Computed values

We ran r2SCAN-D4//ωB97X-D3(BJ) on the gas-phase ion-pair formation e⁻ + SiEtCl3 → SiCl3⁻ + C2H5⁺ + e⁻ (remark: not checked against measurements) and found that its thermochemical threshold energy at 0 K is 9.09 eV.

We ran PBE0-D3(BJ)//ωB97X-D3(BJ) on the gas-phase dissociative ionization e⁻ + Si2H5(NiPr2) → NiPr2 + Si2H5⁺ + 2 e⁻ (parent molecule: (diisopropylamino)disilane) (remark: not checked against measurements) and found that its thermochemical threshold energy at 0 K is 11.17 eV.

When substitutional cadmium on the magnesium site in magnesia (in its lowest form at each charge) is calculated with hybrid DFT (HSE06) (remark: not checked against measurements), the relaxation volume (charge 0) is 8.9 Å³, the slope of the formation energy with tensile biaxial strain in the (001) plane (charge 0) is -126 meV/% and the slope of the formation energy with tensile strain under uniaxial stress along [110] (charge 0) is -60 meV/%.

We ran ωB97M-V//ωB97X-D3(BJ) on the gas-phase dissociation phenol⁺ → Ph + OH⁺ (remark: not checked against measurements) and found that its dissociation energy at 0 K is 9.44 eV.